DFT results

[r2SCAN+rVV10] AlMe2(OiPr) adsorbed on bare W(110), coverage 0.88 per nm², intact (remark: at best metastable, as a reacted form is lower in r2SCAN+rVV10): shortest Al_ads–W_surf bond distance = 2.77 Å, shortest C_ads–W_surf bond distance = 2.50 Å, shortest O_ads–W_surf bond distance = 2.08 Å, largest change in d(Al–O) from the free to the adsorbed molecule = 0.143 Å, largest change in d(Al–C) from the free to the adsorbed molecule = 0.095 Å, largest change in d(C–O) from the free to the adsorbed molecule = 0.032 Å